DFT results

| formula | symmetry | functional | enthalpy of formation [eV atom⁻¹] |
|---|---|---|---|
| TiMnCo₂Pt₂Al₂ | P4̄m2 | r²SCAN | -0.79 |
| ordered TiGe₀.₅Si₀.₅ | Amm2 | r²SCAN | -0.69 |
| HgMnO₃ | P1̄ | r²SCAN+U | -1.25 |
| Ba₂AuGa₃Al₄ | P4̄m2 | r²SCAN | -0.47 |
| Y2Pd3Cu2 | C2/m | r²SCAN | -0.62 |
| ordered LaIn₀.₂Al₀.₈ | P4/mmm | r²SCAN | -0.43 |
| Ca₂MgAg₃Al₄ | P4̄m2 | r²SCAN | -0.22 |
| Sr₃Ce₃NpN₈ | R3̄m | r²SCAN | -1.39 |
| Cs₂LiYAt₆ | Fm3̄m | r²SCAN+rVV10 | -1.42 |
| Li₆Mn₅Fe(BO₃)₆ | Pm | r²SCAN+U | -2.40 |
| Y₂ScZrO | P4/mmm | r²SCAN | -1.15 |
| Cs₄GeSb₂Cl₁₂ | R3̄m | r²SCAN+rVV10 | -1.68 |
| CsCo₂PaO₆ | Cmcm | r²SCAN+U | -2.19 |
| ordered Hf₀.₅Zr₀.₅Fe₂ | F4̄3m | r²SCAN | -0.23 |
| Ag2Bi2SeS3 | Imm2 | r²SCAN | -0.27 |
| Li₃TmAs₂ | P3̄m1 | r²SCAN | -1.14 |
| La₂Ni₃PdGe₄ | P4̄m2 | r²SCAN | -0.75 |
| ThPd₅Cu₂ | I4/mmm | r²SCAN | -0.56 |
| Na₂AgUSe₄ | P2/m | r²SCAN+rVV10 | -1.13 |
| BaWF₅ | C2/c | r²SCAN+U | -3.20 |
| MoMnRhGe | F4̄3m | r²SCAN | -0.29 |
| elpasolite Rb₂KInF₆ | - | r²SCAN | -2.98 |
| Hf₄GaAlC₂ | P6̄m2 | r²SCAN | -0.81 |
| Y₈C₃Te₂ | C2/m | r²SCAN | -0.70 |
| Sr₂Mg₃In | R3̄m | r²SCAN | -0.25 |
| SrB₂TeO₆ | R3̄ | r²SCAN | -2.26 |
| La₃YS₆ | R3̄ | r²SCAN+rVV10 | -2.46 |
| La₄Sn₂Bi | I4̄2d | r²SCAN | -1.00 |
| Fe₂Pt₈Al | C2/m | r²SCAN | -0.39 |
| CsKTiSe₃ | C2/m | r²SCAN+rVV10 | -1.47 |
| Ba₃Pd₄Zn₂ | C2/m | r²SCAN | -0.55 |
| Nb₂Mo₂AlC₃ | P6₃/mmc | r²SCAN | -0.42 |